rev-vdW-DF2 gives the reaction Ir(EtCp)(chd)* + O* → Ir(cyclo[C(CHCH3)CHCHCHCH])(chd)* + OH* on Ir(111) precovered with 5.0 O per nm² (1.61 nm² cell, chd: 1,3-cyclohexadiene) a d$_{TS}$(C-H), breaking bond of 1.43 angstrom, a H–O distance in the transition state, forming bond of 1.17 angstrom, a magnitude of the imaginary frequency at the transition state in the rigid-slab approximation of 1148 cm-1, a transition-state net Bader charge of the adsorbate of -0.08 e and a zero-point energy correction to the forward activation energy of -0.19 eV. DFT (r2SCAN) gives an O atom (bonded to 3 In and 1 Zn; 3.09 Å from the defect) at interstitial H (charge +1; as a hydroxyl; nearest metals Zn at 2.4 Å, In at 2.6 Å, In at 2.7 Å, In at 2.8 Å and Zn at 2.8 Å) in amorphous indium zinc oxide with an atomic In:Zn ratio of 5:1 (remark: not checked against measurements; a learned potential made the glass; without the cell's charged background, about 0.2 eV higher per unit of positive charge; with the core hole its sign may differ) an O 1s binding energy shift without final-state effects, relative to the O average in the defect-free film of -0.17 eV and an initial-state O 1s core-level shift (CLS) from the same atom's binding energy in the pristine structure of 0.01 eV. ωB97M-V without VV10//ωB97X-D3(BJ) predicts that gaseous ScCl2(OSiMe3) (name: dichloro(trimethylsiloxo)scandium) has a permanent dipole moment of 3.05 D. DFT (r2SCAN) predicts that an In atom (bonded to 6 O; 3.89 Å from the defect) at an O vacancy holding one H (charge -1; as H on metal; the missing O was bonded to 2 In and 1 Ga; nearest metals In at 1.6 Å, Ga at 1.8 Å, In at 2.5 Å, Ga at 3.1 Å and Ga at 3.3 Å) in amorphous indium gallium oxide with an atomic In:Ga ratio of 1:2 (remark: such values missed their lab check, which had only other elements; a learned potential made the glass; metals trap two of the electrons, and in HSE06 such forms are almost never as stable as charge +1) has a C_Q(¹¹⁵In) of -150 MHz and an electric field gradient asymmetry parameter of 0.31. DFT (r2SCAN) gives a free-standing 2.39 nm thick (110) film of ScAl (Pm$\bar{3}$m) (10 atomic layers) a g(E$_{F}$), electronic density of states per atom at the Fermi level of 0.419 states/(eV atom). transition-state theory with Eckart tunneling on r²SCAN-D4//ωB97X-D3(BJ) predicts that the gas-phase reaction B(CH$_{3}$)$_{2}$(OH) + H$_{2}$O → B(CH$_{3}$)(OH)$_{2}$ + CH$_{4}$ (remark: the same calculation in ωB97M-V missed its lab check on rates) has a decadic logarithm of the reaction rate constant in cm³ per molecule per second at 100 °C in the high-pressure limit of -28.5, a decadic logarithm of the reaction rate constant in cm³ per molecule per second at 200 °C in the high-pressure limit of -25.4, a decadic logarithm of the reaction rate constant in cm³ per molecule per second at 300 °C in the high-pressure limit of -23.3 and a decadic logarithm of the reaction rate constant in cm³ per molecule per second at 400 °C in the high-pressure limit of -21.8. r²SCAN on HSE06 geometries gives N on B's site in h-BN (P63/mmc) (at the measured lattice, charge +1, spin 1/2, about D3h symmetry, nucleus: N with 3 B at 1.42 to 1.46 Å, 2.89 Å from the atom with the most spin, mean of 3 alike) (remark: in a test radical the isotropic part was over 25% off the all-electron value) an isotropic part of the nitrogen-14 hyperfine tensor of 1.70 MHz and a dipolar hyperfine coupling T of ¹⁴N (A∥ = A$_{iso}$ + 2T) of 1.39 MHz. r²SCAN ΔSCF on r²SCAN+rVV10 geometries gives an F atom (bonded to C, and to Al of the surface; F-C 1.43 Å, F-surface Al 1.97 Å) of intact adsorbed hexafluoroacetylacetone (enol) on bare (10$\bar{1}$0) face of AlN (coverage 1.08 per nm²) (remark: its lab check passed, but had no case like this; at best metastable, as a reacted form is lower) a F 1s binding energy (referenced to the vacuum level of the adsorbate-free surface, calibrated to one measured line) of 693.97 eV. binary-encounter-Bethe (BEB) theory on G0W0 levels//ωB97X-D3(BJ) predicts that gaseous c-C4H2F6 (name: 1,1,2,2,3,3-hexafluorocyclobutane) (remark: not checked against measurements) has an electron energy E$_{max}$ at peak ionization cross section of 111 eV. harmonic transition-state theory on RPBE//rev-vdW-DF2 gives the reaction TaCl* → Ta* + Cl* on Al-terminated Al3Ta(110) precovered with 17.2 Al per nm² (1.4 nm² cell) (remark: the surface itself rearranges; an adsorbed state may be short-lived; a lower path, on which other bonds change too, may exist) a log10 of the reverse rate coefficient in s⁻¹ per surface site at 300 °C, for unit coverages of the reacting species of 13.0. LAK with a full core hole on r²SCAN geometries predicts that an O atom (neighbours Zn at 1.90 Å (which has 3 O), Zn at 1.92 Å (4 O), Zn at 2.01 Å (4 O), Zn at 2.04 Å (4 O); 2.4 Å from the defect) at an O vacancy (charge +2; the missing O was bonded to 4 Zn; nearest metals Zn at 1.9 Å, Zn at 2.3 Å, Zn at 2.3 Å, Zn at 2.6 Å and Zn at 3.1 Å) in amorphous indium zinc oxide with an atomic In:Zn ratio of 1:5 (remark: such values missed their lab check; a learned potential made the glass) has an O K-edge XAS onset shift vs. the same atom in the defect-free structure of 0.09 eV and an O K-edge absorption centroid shift relative to the same atom without the defect of 0.10 eV. DFT (r2SCAN) predicts that Ge substituting for Ta in amorphous TaB$_{2}$ (mean over sites) (remark: not checked against measurements; a learned potential made the glass; some hops end in hardly any well; only 2 sites gave a value; sites were chosen for an easy hop of the host's atom) has an excess activation energy of vacancy-mediated hopping over Ta's own (hop barrier difference less vacancy binding) of -2.05 eV.